Calculated properties

Calculations on the Sr-Al compound SrAl2 (P6/mmm, #191) with DFT (LDA) yield a formation energy of -0.29 eV per atom.

With r2SCAN+D3(BJ), we obtain for Bi2STeI2 (P3m1, #156) a volume of 35.7 Å³ per atom.

With hybrid DFT (HSE06), we obtain for t-LaNbO4 a formation energy of -3.27 eV per atom.

With DFT-PBEsol, we obtain for Lu2C3N6 (C2/m, #12) a long-wavelength refractive index (mean over directions) of 2.190.

Calculations on Ti2Ta3VC4 (titanium tantalum vanadium carbide) (C2, #5) with hybrid DFT (HSE06) yield a calculated band gap of 0.00 eV.

With DFT (r2SCAN), we obtain for CaAgPO4 (I-4, #82) a lattice constant a of 5.468 Å, a lattice constant c of 7.736 Å, a density of 3.488 g/cm³ and a mean distance to the nearest neighbour of 1.761 Å.

Calculations on CsCa4P2As (P4/mmm, #123) with hybrid DFT (HSE06) (remark: without LO-TO splitting) yield a highest zone-center phonon frequency of 282 cm⁻¹.

Calculations on MoGaOCl4 (C2) with r2SCAN+rVV10 yield a density of 3.385 g/cm³, a mean distance to the nearest neighbour of 2.234 Å, a lattice constant a of 11.93 Å, a lattice constant b of 3.996 Å, a lattice constant c of 7.000 Å and a β of the conventional cell of 107.9 °.

Calculations on Hf3VC4 (hafnium vanadium carbide) (Pm-3m, #221) with DFT (LDA) yield a density of states within about 0.2 eV of the Fermi level of 0.322 states/eV per atom.

Calculations on cinnabar-type HgSe ((11-20) plane strained biaxially by -1.5%) with PBEsol+D3(BJ) yield an energy relative to the unstrained cell of 2.995 meV/atom and a mean in-plane stress, positive in tension of -1.246 GPa.

Calculations on CsLiS (cesium lithium sulfide) (R-3m, #166) with DFT-PBEsol yield a mean electron effective mass of 0.41 electron masses.

With DFT-PBEsol, we obtain for Ti2ZrC3 (titanium zirconium carbide) (Immm, #71) (fixed Ti2VC3 cell) a density of states within about 0.2 eV of the Fermi level of 0.136 states/eV per atom, a Drude plasma energy (mean over directions) of 3.642 eV and a resistivity times mean free path, ρλ (mean over directions) of 24.48 10⁻¹⁶ Ω m².

With DFT-PBEsol, we obtain for Zn5Se2S2Te (Imm2) (remark: doubtful) a static dielectric constant of 10.3.

Calculations on ScSbO3 (R3m) with DFT-PBEsol (remark: without LO-TO splitting) yield a highest zone-center phonon frequency of 657 cm⁻¹.

With HISS, we obtain for LiCu3TiTe4 (P-43m) a volume of 25.4 Å³ per atom.

Calculations on NaBaTa2O6 (sodium barium tantalum oxide) (P4/mmm, #123) with DFT-PBEsol yield a lowest optical phonon at the zone centre (negative if imaginary) of 59.68 cm⁻¹, a resistivity from phonons at 300 K (in the basal plane) of 12.84 μΩ cm, a resistivity from phonons at 300 K (along c) of 11.95 μΩ cm, an electron-phonon coupling constant λ of 0.183 and an electrons' mean free path at 300 K of 17.83 nm.

Calculations on the Ti-Ru compound Ti5Ru3 (P4/mmm, #123) with DFT (r2SCAN) yield a resistivity at 300 K of 20.0 μΩ cm.

With DFT (r2SCAN), we obtain for TaP (tantalum phosphide) (Pnma, #62) a volume of 16.2 Å³ per atom.

With rVV10, we obtain for B2Cl3I3 (P-6) a mean electron effective mass of 2.05 electron masses.

Calculations on the Pt-In compound Pt5In (P-62m, #189) with vdW-DF-cx yield a volume of 15.9 Å³ per atom.

Calculations on ZnMn4S2Te3 (R3m, #160) with DFT (r2SCAN) yield a calculated band gap of 0.27 eV.

With DFT-PBEsol, we obtain for the Ti-Ru-Pd-Ga compound TiRuPdGa (I-4m2, #119) a resistivity at 300 K of 20.9 μΩ cm.

Calculations on LaScIn2O6 (lanthanum scandium indium oxide) (R-3, #148) with DFT (r2SCAN) yield a lowest optical phonon at the zone centre (negative if imaginary) of 104.8 cm⁻¹, a mean electronic relative permittivity of 3.880, a long-wavelength refractive index (mean over directions) of 1.970 and a birefringence (extraordinary less ordinary index) of -0.079.

With BEEF-vdW, we obtain for Pb2CdSe2Te (P3m1, #156) a bulk modulus of 43 GPa.